- Ga<sub>2</sub>S<sub>3</sub>, substitutional cobalt impurity at the gallium site (Co<sub>Ga</sub>) (6-fold site) in a sheet, on 1 of 16 sublattice sites: HSE06 substitution energy 0.55 eV